DFT results

DFT (LDA) predicts that zinc-blende GaBi (F-43m) has a bulk modulus of 46 GPa. DFT-PBEsol gives PbPtSeTe (P4/mmm) a bulk modulus of 81 GPa.